{"formula": "2H-carborundum", "case": "sheared by +6.75% between the [112̄0] and [11̄00] axes", "xc": "hybrid DFT (HSE06)", "theoretical smallest direct gap [eV]": 4.790, "measured": "unstrained SiC (cubic, F-43m): smallest direct gap = 6.0 eV (300 K)"}
{"formula": "VCu₃", "sg": "Fm3̄m, No. 225", "xc": "hybrid DFT (HSE06)", "remark": "without LO-TO splitting", "top optical phonon [cm-1]": 263}
{"formula": "Ca₂Ag₂Al", "sg": "Immm, No. 71", "xc": "r²SCAN+SOC", "energy of formation [eV/atom]": -0.34}
{"formula": "ordered PbSe₀.₇₅S₀.₂₅", "sg": "Pm3̄m, No. 221", "xc": "DFT-PBEsol", "volume [Å³/atom]": 27.8}
{"formula": "Nb₂MoCo", "sg": "P4/mmm, No. 123", "case": "+1.2% strain applied along the [001] axis", "xc": "PBEsol+DMFT", "theoretical band gap [eV]": 0.00}
{"formula": "ordered Mg₀.₅Zn₀.₅Hf₀.₅Zr₀.₅", "sg": "P4mm, No. 99", "xc": "DFT (r2SCAN)", "density [g/cm³]": 7.330, "mean distance to the nearest neighbour [Å]": 2.899, "lattice constant a [Å]": 3.184, "lattice constant c [Å]": 8.031, "mean distance from the Zn site to its 8 nearest neighbours [Å]": 2.845}
{"formula": "AlPSiS", "sg": "P3m1, No. 156", "xc": "rev-vdW-DF2", "elastic constant C13 [GPa]": 12.25, "elastic constant C33 [GPa]": 32.16, "elastic constant C44 [GPa]": 8.18, "Poisson's ratio (Hill average)": 0.247}
{"formula": "ordered ZnGe₀.₅Si₀.₅P₂", "sg": "I4̄2m, No. 121", "xc": "DFT-PBEsol", "elastic constant C13 [GPa]": 63.89, "elastic constant C33 [GPa]": 139.4, "elastic constant C44 [GPa]": 66.17, "Poisson's ratio (Hill average)": 0.253, "longitudinal speed of sound in a polycrystal [km/s]": 6.399, "transverse speed of sound in a polycrystal [km/s]": 3.678}
{"formula": "ordered ZrS₀.₅Se₁.₅", "sg": "P3̄m1, No. 164", "xc": "r²SCAN+rVV10", "energy of formation [eV/atom]": -1.65}
{"formula": "TiSb₂ (titanium diantimonide)", "sg": "I4/mmm, No. 139", "xc": "optB88-vdW", "theoretical band gap [eV]": 0.00}
{"formula": "InGa₅P₄As₂", "sg": "P3m1, No. 156", "xc": "GW (G₀W₀@PBEsol)", "theoretical smallest direct gap [eV]": 1.119}
{"formula": "Ga5AlP4Sb2", "sg": "Pmm2", "case": "-0.75% biaxial strain in the (001) plane", "xc": "DFT (r2SCAN)", "theoretical band gap [eV]": 0.69}
{"formula": "ordered Cd₂PdGa₀.₅Al₀.₅", "sg": "P6̄m2, No. 187", "xc": "LAK", "remark": "doubtful: it includes the strain energy of another functional's geometry", "energy of formation [eV/atom]": -0.25}
{"formula": "Ti₂VC₃", "sg": "P3̄m1, No. 164", "xc": "DFT (r2SCAN)", "density of states within about 0.2 eV of the Fermi level [states/eV per atom]": 0.328, "Drude plasma energy (mean over directions) [eV]": 4.186, "Drude plasma energy (in the basal plane) [eV]": 4.151, "Drude plasma energy (along c) [eV]": 4.255, "resistivity times mean free path, ρλ (mean over directions) [10⁻¹⁶ Ω m²]": 12.88, "resistivity times mean free path, ρλ (in the basal plane) [10⁻¹⁶ Ω m²]": 13.56}
{"formula": "As₂GeO₅", "sg": "Cmc2₁, No. 36", "xc": "DFT (r2SCAN)", "lowest optical phonon at the zone centre (negative if imaginary) [cm⁻¹]": 47.75, "mean electronic relative permittivity": 3.521, "long-wavelength refractive index (mean over directions)": 1.876}
{"formula": "ZrAuGa", "sg": "P6₃mc, No. 186", "xc": "DFT (LDA)", "energy of formation [eV/atom]": -0.70}
{"formula": "Y₃Ru₂Ni", "sg": "P4/mmm, No. 123", "case": "-1% biaxial strain parallel to (110)", "xc": "DFT (r2SCAN)", "volume [Å³/atom]": 19.2}
{"formula": "AlBP₂", "sg": "R3m, No. 160", "case": "at 8 GPa", "xc": "DFT (r2SCAN)", "lowest optical phonon at the zone centre (negative if imaginary) [cm⁻¹]": 134.4}
{"formula": "Ag2TeS3", "sg": "Cc", "xc": "mBEEF", "remark": "doubtful: it includes the strain energy of another functional's geometry", "energy of formation [eV/atom]": -0.04}
{"formula": "BaTeF₆", "sg": "Fm3̄m, No. 225", "xc": "WC", "energy of formation [eV/atom]": -2.74}
{"formula": "TaRuRhGa", "sg": "F-43m", "case": "on the lattice of ZrRuRhGa", "xc": "DFT (LDA)", "lowest optical phonon at the zone centre (negative if imaginary) [cm⁻¹]": 137.1}
{"formula": "BeCd₃Se₂Te₂", "sg": "Pmm2, No. 25", "case": "at the lattice parameters of BeMg₃Se₂Te₂", "xc": "SevenNet-l3i5 (machine-learned potential)", "lowest optical phonon at the zone centre (negative if imaginary) [cm⁻¹]": 16.45}
{"formula": "Al₃P₂As", "sg": "P3m1, No. 156", "xc": "DFT-PBEsol", "long-wavelength refractive index (mean over directions)": 2.951, "birefringence (extraordinary less ordinary index)": -0.003}
{"formula": "Pt₄NbV₃", "sg": "I4/mmm, No. 139", "xc": "DFT-PBEsol", "elastic constant C33 [GPa]": 456.8, "elastic constant C44 [GPa]": 175.5, "Poisson's ratio (Hill average)": 0.260, "longitudinal speed of sound in a polycrystal [km/s]": 5.608, "transverse speed of sound in a polycrystal [km/s]": 3.192, "elastic Debye temperature [K]": 434.9}